Computed values

compound & system & functional & remark & result \\
\hline
chlorinated monoclinic HfO2(-111), with 9.2 Cl per nm² & top Hf atom (originally bonded to 4 O and 3 Cl) carrying 1 DME (DME = 1,2-dimethoxyethane), 1.31 nm² cell & r2SCAN+rVV10 & includes the strain of a crowded layer & Bader charge of the Hf atom 2.52 e; net Bader charge of all ligands 0.13 e; outward displacement of the Hf atom 4.75 Å; minimum bond length of the Hf atom to the surface 2.52 Å; number of surface atoms still bonded to the Hf atom 1 \\
fluorinated monoclinic HfO2(-111), with 18.3 F per nm² & top Hf atom (originally bonded to already come out onto the surface, 6.3 Å from its site, and has 6 F) carrying 1 Br (the surface has 1 F fewer), in a rebuilt form of the surface, 1.31 nm² cell & r2SCAN+rVV10 & the surface has many rebuilt forms, and lower ones may exist; the surface is metastable, as it has a lower form & Bader charge of the Hf atom 2.74 e; outward displacement of the Hf atom -0.01 Å; minimum bond length of the Hf atom to the surface 2.19 Å; number of surface atoms still bonded to the Hf atom 3 \\
(100) HfF$_4$ surface & top Hf atom (originally bonded to 6 F) carrying 1 OCH3 (the surface has 1 F fewer), 1.52 nm² cell & r2SCAN+rVV10 & - & Bader charge of the Hf atom 2.84 e; net Bader charge of all ligands -0.51 e; outward displacement of the Hf atom 0.02 Å; minimum bond length of the Hf atom to the surface 2.03 Å; number of surface atoms still bonded to the Hf atom 5 \\
(100) HfF$_4$ surface & top Hf atom (originally bonded to 6 F) carrying 1 OiPr (the surface has 1 F fewer), 1.52 nm² cell & r2SCAN+rVV10 & - & Bader charge of the Hf atom 2.83 e; net Bader charge of all ligands -0.49 e; outward displacement of the Hf atom 0.02 Å; minimum bond length of the Hf atom to the surface 2.03 Å; number of surface atoms still bonded to the Hf atom 5 \\